Calculated properties

formula; space group; theory; result; expt.
hexagonal BiHf₄Te₃; No. 187; rev-vdW-DF2; "density 11.39 g/cm³; states at Fermi level 0.436 per eV per atom"; -
orthorhombic ordered ZrI₁.₅Br₀.₅; No. 31; r2SCAN+rVV10; "density 5.78 g/cm³; energy above competing phases 13 meV/atom; cohesive energy 4.12 eV/atom"; -
rock-salt SnTe; No. 225; r2SCAN+rVV10; "density 6.45 g/cm³; energy above competing phases -39 meV/atom; cohesive energy 3.27 eV/atom"; density 6.45 g/cm³ (cubic), cohesive energy 568 kJ/mol (heats of formation)
cubic OPbRa₃; No. 221; r2SCAN+rVV10; "density 8.37 g/cm³; energy above competing phases -44 meV/atom; cohesive energy 3.65 eV/atom; states at Fermi level 0.02 per eV per atom"; -
rhombohedral BiPbRh₄Y₂; No. 166; r²SCAN; "density 11.02 g/cm³; energy above competing phases 73 meV/atom; cohesive energy 4.96 eV/atom; states at Fermi level 0.73 per eV per atom"; -
PbP2O6; P21/c; r²SCAN; "density 4.74 g/cm³; energy above competing phases -20 meV/atom; cohesive energy 5.15 eV/atom"; PbP2O6 (amorphous): density 5 g/cm³ (melt-quenched glass)
tetragonal Be₂Li₄P₂S; No. 139; r²SCAN; "density 1.85 g/cm³; energy above competing phases 37 meV/atom; cohesive energy 3.54 eV/atom"; -
Li2BaBi2; I4/mmm; GGA-PBE; "density 6.60 g/cm³; energy above competing phases -27 meV/atom; cohesive energy 2.74 eV/atom; states at Fermi level 0.38 per eV per atom"; -
tetragonal Mg₄Ru₂Y₃; No. 139; GGA-PBEsol; "density 4.71 g/cm³; states at Fermi level 0.53 per eV per atom"; -
L21 Cu₂InTi; -; r2SCAN+rVV10; "density 8.18 g/cm³; energy above competing phases -2 meV/atom; cohesive energy 4.12 eV/atom; states at Fermi level 0.44 per eV per atom"; -
hexagonal InNbTe₂; No. 194; r²SCAN; "density 7.05 g/cm³; cohesive energy 3.74 eV/atom; states at Fermi level 0.229 per eV per atom"; -
rhombohedral CuLuS₂; No. 160; r²SCAN; "density 6.28 g/cm³; energy above competing phases 59 meV/atom; cohesive energy 5.03 eV/atom"; -
orthorhombic O₃Rb₂Si; No. 63; r2SCAN+rVV10; "density 3.80 g/cm³; energy above competing phases 26 meV/atom; cohesive energy 5.02 eV/atom"; -
SrLuTcH6; P63mc; r²SCAN; "density 6.57 g/cm³; energy above competing phases 15 meV/atom; cohesive energy 3.51 eV/atom"; -
orthorhombic AuH₂Ra; No. 63; r²SCAN; "density 9.16 g/cm³; energy above competing phases 101 meV/atom; cohesive energy 2.77 eV/atom; states at Fermi level 0.10 per eV per atom"; -
monoclinic S₄YZr₂; No. 12; r²SCAN; "density 4.48 g/cm³; energy above competing phases 62 meV/atom; cohesive energy 5.90 eV/atom; states at Fermi level 0.50 per eV per atom"; -
cubic BiLiTl₂; No. 225; r²SCAN; "density 8.98 g/cm³; energy above competing phases 112 meV/atom; cohesive energy 2.13 eV/atom; states at Fermi level 0.08 per eV per atom"; -
hexagonal B₄MoTi; No. 191; r²SCAN; "density 6.03 g/cm³; energy above competing phases 71 meV/atom; cohesive energy 6.56 eV/atom; states at Fermi level 0.36 per eV per atom"; -
orthorhombic AgClI₂; No. 36; r2SCAN+rVV10; "density 5.01 g/cm³; cohesive energy 2.11 eV/atom"; -
tetragonal B₂BaIr₂; No. 139; r²SCAN; "density 10.15 g/cm³; energy above competing phases -32 meV/atom; cohesive energy 6.34 eV/atom; states at Fermi level 0.23 per eV per atom"; -
orthorhombic La(CO₃)(OH); No. 19; r2SCAN+rVV10; "density 4.55 g/cm³; energy above competing phases -40 meV/atom; cohesive energy 6.07 eV/atom"; -
tetragonal Cr₃MgNa₄O₁₂; No. 82; r²SCAN; "density 3.00 g/cm³; energy above competing phases 37 meV/atom; cohesive energy 4.62 eV/atom"; -
Pb2NbMoS4; P-6m2; vdW-DF3-opt2; "density 7.03 g/cm³; energy above competing phases 54 meV/atom; states at Fermi level 0.48 per eV per atom"; -
CaIrGeSi2; I4mm; r²SCAN; "density 6.68 g/cm³; cohesive energy 5.12 eV/atom; states at Fermi level 0.35 per eV per atom"; -